HSE06 gives Cs₂ReFBr₅ (100) (No. 107) (14.9 Å film) (remark: not the ground state) a surface energy of 0.08 J/m².

SCAN+rVV10 predicts that ZrIn₂Al (100) (No. 139) (6.2 Å film) (remark: doubtful: it includes the strain energy of another functional's geometry) has a surface energy of 1.52 J/m².

r2SCAN predicts that CoCu₂Al₂ (110) (No. 107) (4.2 Å film) has a surface energy of 1.37 J/m².

WC predicts that ordered Ba₀.₅Sr₀.₂₅Ca₀.₂₅ (110) (No. 99) (10.1 Å film) has a surface energy of 0.59 J/m².

Stillinger-Weber (force field) gives ordered CdS₀.₂Te₀.₈ (100) (No. 44) (9.0 Å film) a surface energy of 0.62 J/m².

r²SCAN+rVV10 gives YAgOSe (112̄0) (No. 166) (9.9 Å film) a surface energy of 0.79 J/m².

PBEsol predicts that the (110) surface of Mn2RuSn (F-43m) (8.6 Å film) (remark: doubtful) has a surface energy of 1.87 J/m².

r2SCAN predicts that Pt₂Ag₅ (001) (No. 12) (12.4 Å film) has a surface energy of 1.19 J/m².

SevenNet-l3i5 (machine-learned potential) gives the (010) surface of TiCu2 (Cmcm) (9.0 Å film) a surface energy of 1.44 J/m².

r²SCAN+SOC gives HfPdCu (110) (No. 107) (7.1 Å film) (remark: doubtful: it includes the strain energy of another functional's geometry) a surface energy of 1.72 J/m².

LDA gives scheelite-type scandium vanadate (001) (No. 88) (5.3 Å film) (remark: doubtful: it includes the strain energy of another functional's geometry) a surface energy of 0.86 J/m².

PBEsol gives the (110) surface of HfTi4N5 (I4/mmm) (4.3 Å film) a surface energy of 1.57 J/m².

BEEF-vdW gives NbPtCu (112̄0) (No. 187) (10.8 Å film) (remark: doubtful: it includes the strain energy of another functional's geometry) a surface energy of 2.16 J/m².

PBEsol gives WMo₂Si₆ (010) (No. 69) (7.8 Å film) a surface energy of 2.64 J/m².

PET-MAD-S 1.6 (machine-learned potential) predicts that CaScSe₂ (100) (No. 129) (9.9 Å film) has a surface energy of 0.87 J/m².

r2SCAN gives YSiO (112̄0) (No. 166) (5.6 Å film) a surface energy of 1.42 J/m².

r²SCAN+SOC gives RuIr₃ (110) (No. 123) (7.6 Å film) a surface energy of 3.21 J/m².

N12 predicts that Pd₄Ag (001) (No. 71) (6.9 Å film) (remark: doubtful: it includes the strain energy of another functional's geometry) has a surface energy of 1.75 J/m².

HSE06 gives a (311)-oriented surface of Po (polonium) (No. 221) (7.0 Å film) (remark: doubtful: it includes the strain energy of another functional's geometry) a surface energy of 0.28 J/m².

r²SCAN+D3(BJ) predicts that HfZr₃NbN₅ (110) (No. 107) (6.8 Å film) (remark: doubtful: the cells may differ in a second way, such as a distortion that only some of them made, so their differences needn't come from the stated change) has a surface energy of 1.93 J/m².

r2SCAN predicts that a (001)-oriented surface of LaAs₂ (lanthanum diarsenide) (No. 14) (10.2 Å film) has a surface energy of 1.00 J/m².

PBEsol predicts that Zr₆Zn₅In (001) (No. 71) (6.5 Å film) has a surface energy of 1.78 J/m².

MACE-MPA-0 (machine-learned potential) predicts that the (001) surface of BaTiO3 (C2/m) (12.1 Å film) has a surface energy of 0.71 J/m².

MACE-MPA-0 (machine-learned potential) predicts that K₂NiCl₄ (001) (No. 139) (15.0 Å film) has a surface energy of 0.02 J/m².